Calculated properties

GePtO4 in I41md / DD-r2SCANH / calculated bandgap 3.00 eV
tetragonal SrHfO3 in I4/mcm, +3% biaxial strain in the (001) plane, other dimensions held / GLLB-SC / calculated bandgap 6.95 eV; vs observed: unstrained SrHfO3 (cubic perovskite, Pm-3m): band gap = 6.1 eV
LiO8 in P-1 / HSE06+D3(BJ) / calculated bandgap 0.00 eV
CsBaCO3F in P-6m2 / HSE06 / calculated bandgap 5.90 eV
zeta′-Au5Sn / HISS / calculated bandgap 0.00 eV; vs observed: band gap = 0 eV (a metal, no gap)
chalcopyrite AgGaTe2 / LDA / calculated bandgap 0.27 eV; vs observed: band gap = 1.32 eV (chalcopyrite, 300 K)
cesium vanadium nitride CsVN2 in Fd-3m / PBE0+SOC / calculated bandgap 1.88 eV
Ca2La4Sn2ON in I4/mmm / optB86b-vdW / calculated bandgap 0.00 eV
Si5C2Ge3 in R3m, at 6 GPa / LDA / calculated bandgap 0.00 eV
intermetallic Ta3TiRh4 in I4/mmm / HSE12s / calculated bandgap 0.00 eV
intermetallic SrCu4Ag in R3m / HSE06 / calculated bandgap 0.00 eV
HgZn2Sn2Te5 in Imm2 / LDA / calculated bandgap 0.00 eV
Rb2RuO2Cl4 in I4/mmm / TASK / calculated bandgap 1.83 eV
titanium sulfide TiS2 in P63mc / LDA / calculated bandgap 0.00 eV; vs observed: TiS2 (C6, P-3m1): optical gap = 0.7 eV (298 K, Ti1+xS2, x near 0)
Ti3Mo3Ge2Si in P-62m, +2% uniaxial strain along [0001], other dimensions held / LAK / calculated bandgap 0.00 eV
bismuth tungsten oxide Bi6WO12 in R-3 / HSE06 / calculated bandgap 3.42 eV